Calculated properties

According to r²SCAN+rVV10, Sn2InMnS5 [P2_1] has a hole effective mass mh* at 18° from the (001) normal of 0.50 m_0, a b-axis hole mass mh,b of 0.51 m_0 and an effective mass of holes at 18° to the a-axis of 3.2 m_0.
According to r²SCAN + spin-orbit coupling, VMn2Tl2Se4 [C2/m] has a m_orb(Mn) for M ∥ [0.09 0 1] of 0.022 μB and an orbital moment μL of Mn for b-axis magnetisation of 0.023 μB.